DFT results

When CdClI [P-1] (Cm site ordering, fraction of unlike pairs = 58%) is calculated with r2SCAN+D3(BJ), the E − E(C2/m ordering) is 13.52 meV/atom.
When the titanium bismuth arsenide Ti2BiAs [R-3m] is calculated with DFT-LDA, the DOS near EF (about ±0.2 eV) is 0.621 states/eV per atom and the avg. Fermi velocity vF is 2.655 10⁵ m/s.
We ran HSE06 hybrid DFT on BaSrHf2O6 [Fm-3m] and found that its cell volume per atom is 14 Å3/atom.
When the rubidium chloride RbCl3 [R-3m] (with the lattice vectors of KCl3) is calculated with evGW@r2SCAN, the calculated energy band gap is 7.0 eV.
When NaLiGeTeO6 [R3] ((0001)-plane biaxial strain: +2%, cell clamped out of plane) is calculated with evGW0@r2SCAN, the calculated energy band gap is 6.1 eV.
We ran N12-SX on Mo2N [P42/mnm] (on the lattice of V2N) and found that its calculated energy band gap is 0.0 eV. When unstrained Mo2N (phase not stated) is measured, the band gap is 0 eV (a metal, no gap).
We ran r2SCAN meta-GGA on tricalcium aluminate (Ca3Al2O6) [I4/mmm] and found that its hole effective mass mh* harmonically averaged over directions is 1.038 m₀.
We ran HSE06+BSE on BTe [Fmm2] (+3.38% [010]/[100] shear strain) (remark: doubtful: the k-points may have missed a band edge, or a crossing of bands) and found that its binding energy of the lowest zero-momentum exciton is 0.288 eV.